Calculated properties

* InGaZnO₄ (amorphous), Ga atom (bonded to 5 O; 3.55 Å from the defect) at interstitial H (charge -1; as H on metal; nearest metals In at 1.8 Å, In at 1.8 Å, Ga at 2.7 Å, Ga at 3.1 Å and In at 3.2 Å): HSE06 on r2SCAN geometries (remark: such values missed their lab check; a learned potential made the glass; usually not the lowest form at this charge) ⁷¹Ga quadrupole coupling constant (C_Q) -9.6 MHz
* (101) surface of α-cristobalite SiO₂ with Si-CH₃ groups at a coverage of 4.9 nm⁻², surface C atom (bonded to 3 H, and to C of the adsorbate; 1.0 Å above the adsorbate-free surface's top heavy atom) beside reacted hexafluorobutadiene (turned into C5H3F6 (with CH3 from the slab, on Si)), areal coverage of 0.61 per square nanometer: r2SCAN on r2SCAN+rVV10 geometries (remark: other products may be lower) ground-state Bader charge of C -0.05 e, QTAIM charge of C in the presence of the core hole, including the hole's charge -1.12 e